{"compound": "RbLiPuCl6", "space_group": "P-31c", "method": "r²SCAN+U", "site moments (Pu) [μB]": 3.86}
{"compound": "Ba2AmSnO6", "space_group": "Fm-3m", "method": "r2SCAN meta-GGA", "site moments (Am) [μB]": 4.54, "site moments (O) [μB]": -0.03}
{"compound": "Zr2Fe2Al", "space_group": "Cmmm", "method": "r2SCAN meta-GGA", "site moments (Zr) [μB]": -0.30, "site moments (Fe) [μB]": 2.22}
{"compound": "Gd2CBr", "space_group": "P6_3/mmc", "method": "r2SCAN meta-GGA", "site moments (Gd) [μB]": 7.05, "site moments (C) [μB]": -0.22}
{"compound": "Cs3BaTc2O8", "space_group": "P-3m1", "method": "r2SCAN meta-GGA", "site moments (Tc) [μB]": 0.62}
{"compound": "Ca3CeTi4O12", "space_group": "Pm", "method": "r²SCAN+U", "site moments (Ce) [μB]": 0.89}
{"compound": "NbNi7As2", "space_group": "I4/mmm", "method": "r2SCAN meta-GGA", "site moments (Nb) [μB]": 0.07}
{"compound": "AcPu2N4", "space_group": "Fd-3m", "method": "r2SCAN meta-GGA", "site moments (Pu) [μB]": 3.42, "site moments (N) [μB]": -0.18}
{"compound": "LiCeBe2H8", "space_group": "P-3", "method": "r2SCAN meta-GGA", "site moments (Ce) [μB]": 0.92}
{"compound": "CrCo2Ru", "space_group": "P4/mmm", "method": "r2SCAN meta-GGA", "site moments (Cr) [μB]": -2.80, "site moments (Co) [μB]": 1.80, "site moments (Ru) [μB]": 1.16}
{"compound": "Pd15PtCu4", "space_group": "P4/mmm", "method": "r2SCAN meta-GGA", "site moments (Pt) [μB]": 0.34}
{"compound": "FeNi2Pd8", "space_group": "C2/m", "method": "r2SCAN meta-GGA", "site moments (Fe) [μB]": 3.56, "site moments (Ni) [μB]": 1.14}
{"compound": "Na3PaCl7", "space_group": "Cm", "method": "r²SCAN+rVV10", "site moments (Pa) [μB]": 0.92}
{"compound": "Na2PuF6", "space_group": "Immm", "method": "r2SCAN meta-GGA", "site moments (Pu) [μB]": 3.53}
{"compound": "KCuAsO4", "space_group": "I-4", "method": "r2SCAN meta-GGA", "site moments (Cu) [μB]": 0.70, "site moments (O) [μB]": 0.06}
{"compound": "Sc6PtAs2", "space_group": "P-62m", "method": "r2SCAN meta-GGA", "site moments (Pt) [μB]": 0.11, "site moments (As) [μB]": -0.04}
{"compound": "Cs2CaPuI6", "space_group": "Fm-3m", "method": "r²SCAN+U", "site moments (Pu) [μB]": 5.65}
{"compound": "Na2SrGdF8", "space_group": "I-4m2", "method": "r2SCAN meta-GGA", "site moments (Gd) [μB]": 6.72, "site moments (F) [μB]": -0.11}
{"compound": "Li2CaMoF8", "space_group": "I-4", "method": "r²SCAN+U", "site moments (Mo) [μB]": 1.23}
{"compound": "La2Sc4Sn3O2", "space_group": "I4/mmm", "method": "r2SCAN meta-GGA", "site moments (La) [μB]": 0.12, "site moments (Sc) [μB]": 0.07}
{"compound": "Sc6FeAs2", "space_group": "P-62m", "method": "r2SCAN meta-GGA", "site moments (Fe) [μB]": 2.25}
{"compound": "PaTaMn2H6", "space_group": "R-3m", "method": "r2SCAN meta-GGA", "site moments (Pa) [μB]": 0.46, "site moments (Ta) [μB]": 0.07, "site moments (Mn) [μB]": -0.36}
{"compound": "V6Mn5Ir", "space_group": "Immm", "method": "r2SCAN meta-GGA", "site moments (Ir) [μB]": 0.43}
{"compound": "α″-Fe8N", "method": "r2SCAN meta-GGA", "site moments (N) [μB]": -0.03}
{"compound": "Ce(NH3)6(BH4)3", "space_group": "P2_12_12", "method": "r²SCAN+rVV10", "site moments (Ce) [μB]": 0.96}
{"compound": "HfTa3Fe8", "space_group": "R3m", "method": "r2SCAN meta-GGA", "site moments (Hf) [μB]": -0.42}
{"compound": "LiAmCl4", "space_group": "I4_1/a", "method": "r2SCAN meta-GGA", "site moments (Am) [μB]": 5.82}
{"compound": "CeNpSbN2", "space_group": "I4mm", "method": "r2SCAN meta-GGA", "site moments (Ce) [μB]": 0.12, "site moments (Sb) [μB]": -0.06, "site moments (N) [μB]": -0.13}
{"compound": "AgMn3Cr8S16", "space_group": "R3m", "method": "r2SCAN meta-GGA", "site moments (Ag) [μB]": -0.07}
{"compound": "Na3PaPu3Se8", "space_group": "R-3m", "method": "r²SCAN+rVV10", "site moments (Pa) [μB]": 0.88, "site moments (Pu) [μB]": 4.85}
{"compound": "Na2LiCdF6", "space_group": "P2_1/c", "method": "r2SCAN meta-GGA", "site moments (Cd) [μB]": 0.20}
{"compound": "Sc3Ni8Pt", "space_group": "R3m", "method": "r2SCAN meta-GGA", "site moments (Pt) [μB]": 0.07}